Simulation summary

According to r²SCAN on PBEsol geometries, randomly placed interstitial O atoms in Rh (Fm-3m) (2.9 per 100 lattice sites) has a DOS at EF of 1.2 states/(eV atom).
According to PBEsol, randomly placed Si atoms on Mo sites in Mo2N (I41/amd) (6.2 per 100 lattice sites, or 9% of the Mo sites) (remark: the perfect host distorts too; even the perfect host changes shape in PBEsol, so it may not keep this structure; a cell changed shape, which a film might not allow) has a DOS at EF of 0.53 states/(eV atom).
At the RPBE on rescaled r²SCAN geometries level, a freestanding NW (wire axis ∥ [111], D = 0.61 nm) of W (Im-3m) (5-atom repeat unit) shows a DOS at EF of 1.05 states/(eV atom).
According to r²SCAN, a freestanding NW (wire axis ∥ [100], D = 0.59 nm) of IrAl (Pm-3m) (6-atom Al3Ir3 repeat unit) (remark: magnetic here, unlike the bulk, perhaps spuriously; functionals differ widely on its moments; its moments gain little, and may vanish with more k-points; a lower magnetic state may have been missed) has a DOS at EF of 0.484 states/(eV atom).
According to PBEsol on rescaled r²SCAN geometries, a freestanding NW (wire axis ∥ [100], D = 1.02 nm) of NbAs (I41md) (16-atom Nb8As8 repeat unit) (remark: partly reconstructed from the ideal cut) has a DOS at EF of 0.600 states/(eV atom).
According to r²SCAN on PBEsol geometries, randomly located titanium vacancy defects (V_Ti) in Al2Ti (Cmmm) (6.2 defects per 100 lattice sites, i.e. 19% of the Ti sublattice) has a DOS at EF of 0.46 states/(eV atom).
At the r²SCAN on PBEsol geometries level, N atoms dispersed at random in the lattice interstices of Al (Fm-3m) (c = 5.8/100 per lattice site) shows a DOS at EF of 0.35 states/(eV atom).
According to PBEsol + non-self-consistent spin-orbit coupling on rescaled r²SCAN geometries, a freestanding 1.73 nm (100) film of Mo (Im-3m) (11 ML thick) has a DOS at EF of 0.769 states/(eV atom).
According to r²SCAN, a freestanding NW (wire axis ∥ [111], D = 0.65 nm) of NiAl (Pm-3m) (14-atom Al7Ni7 repeat unit) has a DOS at EF of 0.509 states/(eV atom).
At the RPBE on rescaled r²SCAN geometries level, a free-standing 0.49 nm diameter [110] nanowire of RuAl (Pm-3m) (6 atoms per repeat, as Al3Ru3) (remark: partly reconstructed from the ideal cut; functionals differ widely on its moments; its moments gain little, and may vanish with more k-points; another spin state competes) shows a DOS at EF of 1.11 states/(eV atom).
According to PBEsol + non-self-consistent spin-orbit coupling on rescaled r²SCAN geometries, a freestanding 0.43 nm (110) film of Mo3Si (Pm-3n) (5 atomic planes thick, silicon outermost on each side) has a DOS at EF of 0.664 states/(eV atom).
According to PBEsol, randomly located aluminum vacancy defects (V_Al) in Ru2Al3 (I4/mmm) (12.0 defects per 100 lattice sites, i.e. 20% of the Al sublattice) (remark: the lattice partly rebuilt itself on relaxing; a cell changed shape, which a film might not allow; not fully relaxed) has a DOS at EF of 0.55 states/(eV atom).
According to LDA on PBEsol geometries, Mo65Al35 as a non-crystalline solid (melt-quench model) (remark: a learned potential made the glass) has a DOS at EF of 0.65 states/(eV atom).
According to PBEsol on rescaled r²SCAN geometries, a freestanding 1.84 nm (010) film of NiSi (Pnma) (11 layers of atoms, upper face decorated with ordered hydrogen adatoms at an areal density of 3.5 nm⁻²) has a density of states at the Fermi energy per conductor atom of 0.324 states/(eV atom).
At the PBEsol level, randomly placed C atoms on N sites in W2N (I41/amd) (3.1 per 100 lattice sites, or 9% of the N sites) shows a DOS at EF of 0.55 states/(eV atom).
At the PBEsol on rescaled r²SCAN geometries level, a freestanding NW (wire axis ∥ [100], D = 0.79 nm) of Mo3Al (Pm-3n) (16-atom Al4Mo12 repeat unit) shows a DOS at EF of 1.07 states/(eV atom).
At the r²SCAN level, a freestanding NW (wire axis ∥ [100], D = 0.82 nm) of RhAl (Pm-3m) (12-atom Al6Rh6 repeat unit) shows a DOS at EF of 0.463 states/(eV atom).
At the RPBE on rescaled r²SCAN geometries level, a free-standing 0.73 nm thick (11-20) film of TaN (P-6m2) (5 atomic layers) (remark: functionals differ widely on its moments) shows a DOS at EF of 0.333 states/(eV atom).
At the RPBE on rescaled r²SCAN geometries level, a freestanding 4.91 nm (111) film of CoSi2 (Fm-3m) (48 atomic layers, Si termination top and bottom, bulk-truncated d12(Si–Co) = 0.77 Å) shows a DOS at EF of 0.410 states/(eV atom).
According to r²SCAN on rescaled PBEsol geometries, a free-standing 1.74 nm diameter [100] nanowire of CoAl (Pm-3m) (60 atoms per repeat, as Al30Co30) has a DOS at EF of 0.300 states/(eV atom).
At the r²SCAN on PBEsol geometries level, antisite disorder in Ti3Al (P63/mmc) (long-range order parameter 0.75, where 1 is ordered and 0 random) shows a DOS at EF of 0.66 states/(eV atom) and a per-atom energy increase over the pristine crystal of 0.047 eV/atom.
At the PBEsol + non-self-consistent spin-orbit coupling on rescaled r²SCAN geometries level, a freestanding 0.66 nm (100) film of Ta (Im-3m) (4 ML thick) shows a DOS at EF of 1.42 states/(eV atom).
At the PBEsol level, germanium atoms randomly occupying silicon lattice sites in WSi2 (I4/mmm) (12.2 defects per 100 lattice sites, i.e. 18% of the Si sublattice) shows a DOS at EF of 0.10 states/(eV atom).
According to r²SCAN, a freestanding 0.31 nm (111) film of NiSi2 (Fm-3m) (3 atomic layers, Si termination top and bottom, bulk-truncated d12(Si–Ni) = 0.78 Å) has a DOS at EF of 0.518 states/(eV atom).